Simulation summary

m-HfO2 (011) slab in vacuum (P21/c, 16 cation layers), clean surface by r2SCAN+rVV10 (remark: not checked against measurements; the k-mesh can miss a band edge) -> ionisation energy (mean of both faces) 6.34 eV, electron affinity (mean of both faces) 1.85 eV, calculated band gap (counting any surface states) 4.5 eV
unsupported 8-cation-layer ZrO2 (110) slab cleaved from the tetragonal P42/nmc phase, hkl for a 3.6 × 3.6 × 5.2 Å cell, adsorbate-free, in-plane cell optimized, areas quoted as cleaved by r2SCAN+rVV10 (remark: not checked against measurements; the k-mesh can miss a band edge) -> ionisation energy (mean of both faces) 7.62 eV, electron affinity (mean of both faces) 3.79 eV, calculated band gap (counting any surface states) 3.8 eV
unsupported 8-cation-layer Hf0.5Zr0.5O2 (100) slab cleaved from the tetragonal P42/nmc phase, indexed using lattice parameters 3.6, 3.6 and 5.2 Å, alternating planes of hafnium and zirconium, uptake of 3 H2O per 37 Å² cell on each face by r2SCAN+rVV10 (remark: the same calculation in HSE06 missed its lab check; it may have no barrier to the lower form; some molecules are loosely bound and turn easily; sensitive to the arrangement of H; only metastable; the k-mesh can miss a band edge) -> ionisation energy (from the bulk band edge, mean of both faces) 6.63 eV
isolated slab of 4 cation layers cleaved from bulk rutile TiO2 (P42/mnm) along the (110) plane, both faces substituted, each with 2 × (NH instead of O) per 38 Å², 2×1 cell by r2SCAN+rVV10 (remark: the same calculation in HSE06 missed its lab check; sensitive to the arrangement of H; the k-mesh can miss a band edge) -> ionisation energy (from the bulk band edge, mean of both faces) 5.84 eV